Computed values

* a-SiO2 with a surface OH coverage of 4.1 per nm², reaction O-H* + MoCl5 → O-MoCl4* + HCl at a full inhibitor layer of butyl(dimethylamino)dimethylsilane (bound by SiMe2(nBu)(NMe2) + H* → SiC6H15* + C2H7N; 2.1 per nm²), less one molecule per cell,, 10 Pa gas pressure, 1.45 nm² cell: transition-state theory on rev-vdW-DF2//r²SCAN+rVV10 (remark: not checked against measurements; one patch of a glass that a learned potential made; the slab has a lower form; with estimated vibrations) log10 of the net rate per site in s⁻¹, ignoring competing reactions (250 °C) -1.8, log10 of the net rate per site in s⁻¹, ignoring competing reactions (400 °C) -1.6, log10 of the net rate per site in s⁻¹, ignoring competing reactions (550 °C) -1.5
* bare Ru(0001), reaction Ru(chd)(CO)3 → Ru(chd)(CO)2* + CO* (Ru(chd)(CO)3 = tricarbonyl(1,3-cyclohexadiene)ruthenium) at a full inhibitor layer of acetic acid (bound by AcOH → C2H3O2* + ½ H2; 7.6 per nm²), 1.57 nm² cell, gas at 10 Pa: transition-state theory on r²SCAN+rVV10 (remark: not checked against measurements; a surface atom is drawn up, over an unknown barrier; from a constrained structure, not a true saddle; the final products' energy is unknown; the inhibitors move aside, over an unknown barrier; the top may be a constrained point on the way into the layer; with estimated vibrations) log10 of the net rate per site in s⁻¹, ignoring competing reactions (150 °C) -49.5, log10 of the net rate per site in s⁻¹, ignoring competing reactions (250 °C) -40.8, log10 of the net rate per site in s⁻¹, ignoring competing reactions (350 °C) -34.9
* NH2/NH-terminated amorphous Si3N4 (4.3 NH2/nm², 4.3 NH/nm²), reaction MoOF4 → MoOF3* + F* at a full inhibitor layer of acetic acid (bound by AcOH + NH2* → C2H3O2* + NH3; 4.3 per nm²), 10 Pa gas pressure, 1.16 nm² cell: transition-state theory on rev-vdW-DF2//r²SCAN+rVV10 (remark: not checked against measurements; from a constrained structure, not a true saddle; its edge-sharing tetrahedra may be unusually reactive; one patch of a glass that a learned potential made; other bonds change too; the product can fall back, so it assumes a further step that takes 1 s; the slab has a lower form; the true top may be higher; with estimated vibrations) log10 of the net rate per site in s⁻¹, ignoring competing reactions (250 °C) -2.8, log10 of the net rate per site in s⁻¹, ignoring competing reactions (400 °C) -4.9, log10 of the net rate per site in s⁻¹, ignoring competing reactions (550 °C) -6.3
* bare Cu(111), reaction CH3O3S* → CH3O2S* + O* at a full inhibitor layer of methanesulfonic acid (bound by MeSO3H → CH3SO3* + ½ H2; 5.4 per nm²), 1.48 nm² cell: transition-state theory on rev-vdW-DF2//r²SCAN+rVV10 (remark: r2SCAN+rVV10 missed its lab check on layers' densities and losses; faster ways of decomposing weren't searched; other bonds change too; the initial surface has a lower form; the product can fall back, so it assumes a further step that takes 1 s; the products may lie far above their lowest places) log10 of the net rate per site in s⁻¹, ignoring competing reactions (150 °C) -8.3, log10 of the net rate per site in s⁻¹, ignoring competing reactions (250 °C) -6.7, log10 of the net rate per site in s⁻¹, ignoring competing reactions (350 °C) -5.6, log10 of the net rate per site in s⁻¹, ignoring competing reactions (450 °C) -4.8
* bare C54-TiSi2(001), reaction Hf(NMe2)4 → Hf(NMe2)3* + NMe2* (Hf(NMe2)4 = tetrakis(dimethylamido)hafnium) at a full inhibitor layer of butanal (bound by butanal → C4H7O* + H*; 3.8 per nm²), less one molecule per cell,, 1.57 nm² cell, gas at 10 Pa: transition-state theory on r²SCAN+rVV10 (remark: not checked against measurements; from a constrained structure, not a true saddle; the inhibitors move aside, over an unknown barrier; the product can fall back, so it assumes a further step that takes 1 s; the slab has a lower form; with estimated vibrations) log10 of the net rate per site in s⁻¹, ignoring competing reactions (150 °C) -26.8, log10 of the net rate per site in s⁻¹, ignoring competing reactions (250 °C) -25.3, log10 of the net rate per site in s⁻¹, ignoring competing reactions (350 °C) -24.2
* W(110) (clean surface), reaction Ru(tmm)(CO)3 → C7H5O3Ru* + H* (by C-H scission; Ru(tmm)(CO)3 = tricarbonyl(trimethylenemethane)ruthenium) at a full inhibitor layer of pyridine (bound by pyridine → C5H4N* + ½ H2; 4.7 per nm²), less one molecule per cell,, 10 Pa gas pressure, 1.48 nm² cell: transition-state theory on rev-vdW-DF2//r²SCAN+rVV10 (remark: not checked against measurements; assumes that the H is carried off; from a constrained structure, not a true saddle; the inhibitors move aside, over an unknown barrier; the top may be a constrained point on the way into the layer; with estimated vibrations) log10 of the net rate per site in s⁻¹, ignoring competing reactions (150 °C) -6.1, log10 of the net rate per site in s⁻¹, ignoring competing reactions (250 °C) -5.5, log10 of the net rate per site in s⁻¹, ignoring competing reactions (350 °C) -5.1
* a-TiO2 with a surface OH coverage of 4.1 per nm², reaction [C2H5O]* + Ru(tmm)(CO)3 → [C2H5O]Ru(tmm)(CO)2* + CO (Ru(tmm)(CO)3 = tricarbonyl(trimethylenemethane)ruthenium) at a full inhibitor layer of ethanol (bound by EtOH + OH* → C2H5O* + H2O; 4.1 per nm²), less one molecule per cell,, 10 Pa gas pressure, 1.46 nm² cell: transition-state theory on rev-vdW-DF2//r²SCAN+rVV10 (remark: not checked against measurements; an unconfirmed saddle; one patch of a glass that a learned potential made; with estimated vibrations) log10 of the net rate per site in s⁻¹, ignoring competing reactions (150 °C) -15.2, log10 of the net rate per site in s⁻¹, ignoring competing reactions (250 °C) -12.5, log10 of the net rate per site in s⁻¹, ignoring competing reactions (350 °C) -10.7
* bare TiN(100), reaction Ru(EtCp)(dmpd) → Ru(EtCp)* + dmpd* (Ru(EtCp)(dmpd) = (2,4-dimethylpentadienyl)(ethylcyclopentadienyl)ruthenium), 1.16 nm² cell, gas at 10 Pa: transition-state theory on optB88-vdW//r²SCAN+rVV10 (remark: r2SCAN+rVV10 missed its lab check on sticking probabilities; a higher saddle may lie on the way; crowded by its periodic images; the product can fall back, so it assumes a further step that takes 1 s) log10 of the net rate per site in s⁻¹, ignoring competing reactions (150 °C) -1.8, log10 of the net rate per site in s⁻¹, ignoring competing reactions (250 °C) -3.0, log10 of the net rate per site in s⁻¹, ignoring competing reactions (350 °C) -4.7, log10 of the net rate per site in s⁻¹, ignoring competing reactions (450 °C) -5.9
* amorphous Si2N2O slab bearing NH2 (1.7 nm⁻²), OH (3.4 nm⁻²) and NH (3.4 nm⁻²), reaction N-H* + SiMe3(NMe2) → N-SiMe3* + HNMe2 (SiMe3(NMe2) = (dimethylamino)trimethylsilane), 10 Pa gas pressure, 1.18 nm² cell: transition-state theory on HSE06-D3(BJ)//r²SCAN+rVV10 (remark: r2SCAN+rVV10 missed its lab check on sticking probabilities; its edge-sharing tetrahedra may be unusually reactive; one patch of a glass that a learned potential made; the slab has a lower form; with estimated vibrations) log10 of the net rate per site in s⁻¹, ignoring competing reactions (150 °C) -8.2, log10 of the net rate per site in s⁻¹, ignoring competing reactions (250 °C) -7.2, log10 of the net rate per site in s⁻¹, ignoring competing reactions (350 °C) -6.4, log10 of the net rate per site in s⁻¹, ignoring competing reactions (450 °C) -5.9
* Mo(110) (clean surface), reaction [C6H6N]* + Mo(NtBu)2(NMe2)2 → NMe2* + [C6H6N]Mo(NtBu)2(NMe2)* (Mo(NtBu)2(NMe2)2 = bis(tert-butylimido)bis(dimethylamido)molybdenum) at a full inhibitor layer of aniline (bound by aniline → C6H6N* + ½ H2; 2.6 per nm²), less one molecule per cell,, 10 Pa gas pressure, 1.54 nm² cell: transition-state theory on optB88-vdW//r²SCAN+rVV10 (remark: not checked against measurements; an unconfirmed saddle; the product can fall back, so it assumes a further step that takes 1 s; with estimated vibrations) log10 of the net rate per site in s⁻¹, ignoring competing reactions (150 °C) 3.3, log10 of the net rate per site in s⁻¹, ignoring competing reactions (250 °C) -1.0, log10 of the net rate per site in s⁻¹, ignoring competing reactions (350 °C) -3.9
* a-HfO2 with a surface OH coverage of 6.7 per nm², reaction O-H* + HfCp(OMe)3 → O-Hf(C5H5)(OMe)2* + MeOH (HfCp(OMe)3 = (cyclopentadienyl)trimethoxohafnium) at a full inhibitor layer of bis(dimethylamino)dimethylsilane (bound by SiMe2(NMe2)2 + H* → SiC4H12N* + C2H7N; 1.7 per nm²), 10 Pa gas pressure, 1.19 nm² cell: transition-state theory on rev-vdW-DF2//r²SCAN+rVV10 (remark: not checked against measurements; from a constrained structure, not a true saddle; includes a rearrangement of the surface; one patch of a glass that a learned potential made; the top may be a constrained point on the way into the layer; with estimated vibrations) log10 of the net rate per site in s⁻¹, ignoring competing reactions (150 °C) -11.0, log10 of the net rate per site in s⁻¹, ignoring competing reactions (250 °C) -10.4, log10 of the net rate per site in s⁻¹, ignoring competing reactions (350 °C) -9.9
* amorphous Ta2O5 with 4.7 OH per nm², reaction C5H13O3Si* + H* → C5H14O3Si at a full inhibitor layer of trimethoxy(propyl)silane (bound by Si(nPr)(OMe)3 + H* → SiC5H13O2* + CH4O; 1.6 per nm²), 1.27 nm² cell: transition-state theory on rev-vdW-DF2//r²SCAN+rVV10 (remark: r2SCAN+rVV10 missed its lab check on layers' densities and losses; a higher saddle may lie on the way; one patch of a glass that a learned potential made; other bonds change too; the loss may only thin the layer; the slab has a lower form) log10 of the net rate per site in s⁻¹, ignoring competing reactions (150 °C) -3.9, log10 of the net rate per site in s⁻¹, ignoring competing reactions (250 °C) -0.8, log10 of the net rate per site in s⁻¹, ignoring competing reactions (350 °C) 1.3, log10 of the net rate per site in s⁻¹, ignoring competing reactions (450 °C) 2.8
* Co(0001) (clean surface), reaction Ru(EtCp)2 → Ru(EtCp)* + EtCp* (Ru(EtCp)2 = bis(ethylcyclopentadienyl)ruthenium) at a full inhibitor layer of butanal (bound by butanal → C4H7O* + ½ H2; 6.1 per nm²), less one molecule per cell,, 10 Pa gas pressure, 1.47 nm² cell: transition-state theory on optB88-vdW//r²SCAN+rVV10 (remark: not checked against measurements; from a constrained structure, not a true saddle; the final products' energy is unknown; the inhibitors move aside, over an unknown barrier; the reference layer relaxed to a lower form; with estimated vibrations) log10 of the net rate per site in s⁻¹, ignoring competing reactions (150 °C) -79.7, log10 of the net rate per site in s⁻¹, ignoring competing reactions (250 °C) -64.7, log10 of the net rate per site in s⁻¹, ignoring competing reactions (350 °C) -54.5
* Cu2O(100) with 5.6 bridging OH per 100 Å² (model for the native oxide on copper), reaction Hf(NO3)4 → Hf(NO3)3* + NO3*, 10 Pa gas pressure, 1.43 nm² cell: transition-state theory on HSE06-D3(BJ)//r²SCAN+rVV10 (remark: r2SCAN+rVV10 missed its lab check on sticking probabilities; the product can fall back, so it assumes a further step that takes 1 s; with estimated vibrations) log10 of the net rate per site in s⁻¹, ignoring competing reactions (150 °C) -5.1, log10 of the net rate per site in s⁻¹, ignoring competing reactions (250 °C) -2.5, log10 of the net rate per site in s⁻¹, ignoring competing reactions (350 °C) -4.3, log10 of the net rate per site in s⁻¹, ignoring competing reactions (450 °C) -5.8
* wurtzite CoO(0001) with 5.7 bridging OH per nm² (a model of cobalt's native oxide), reaction [C4H9S]* + MoCl5 → Cl* + [C4H9S]MoCl4 at a full inhibitor layer of butanethiol (bound by BuSH + OH* → C4H9S* + H2O; 5.7 per nm²), less one molecule per cell,, 1.40 nm² cell, gas at 10 Pa: transition-state theory on rev-vdW-DF2//r²SCAN+rVV10 (remark: not checked against measurements; from a constrained structure, not a true saddle; in the adsorbed product the ligand only bridges to the surface; its electronic state is in doubt; other bonds change too; the adsorbed precursor is ionized, so this holds only at about one per cell; the top may be a constrained point on the way into the layer; this method nearly closes the oxide's gap; with estimated vibrations) log10 of the net rate per site in s⁻¹, ignoring competing reactions (250 °C) -6.0, log10 of the net rate per site in s⁻¹, ignoring competing reactions (400 °C) -4.8, log10 of the net rate per site in s⁻¹, ignoring competing reactions (550 °C) -3.9
* amorphous Al2O3 with 7.2 OH per nm², reaction O-H* + benzaldehyde → O-(benzaldehyde·H)*, 1.11 nm² cell, gas at 10 Pa: transition-state theory on rev-vdW-DF2//r²SCAN+rVV10 (remark: this method missed its lab check on sticking probabilities; a higher saddle may lie on the way; no saddle was found; one patch of a glass that a learned potential made; other bonds change too; the path is probably at a poor site; the product can fall back, so it assumes a further step that takes 1 s; the slab has a lower form) log10 of the net rate per site in s⁻¹, ignoring competing reactions (150 °C) -7.8, log10 of the net rate per site in s⁻¹, ignoring competing reactions (250 °C) -9.3, log10 of the net rate per site in s⁻¹, ignoring competing reactions (350 °C) -10.3, log10 of the net rate per site in s⁻¹, ignoring competing reactions (450 °C) -11.0